Within PBEsol (partly with r2SCAN force constants) + T-matrix, S on the C site in 4H-SiC (P6$_{3}$mc, No. 186) (4H polytype, C(h) site, q = 0) (remark: not checked against measurements; from a small supercell, whose images affect the defect strongly) is found to have a lowest resonant phonon-scattering frequency, sharp or broad, from the scattering phase shifts of 6.1 THz.